{"formula": "Ni2Pd2SnSi", "sg": "No. 99", "xc": "r2SCAN", "reflectivity at 450 nm [%]": 47, "reflectivity at 550 nm [%]": 53, "reflectivity at 633 nm [%]": 55, "reflectivity at 650 nm [%]": 56}
{"formula": "PuRe2SiC", "sg": "No. 63", "xc": "r2SCAN", "absolute local spin moment on Pu including SOC [μ_B]": 4.33}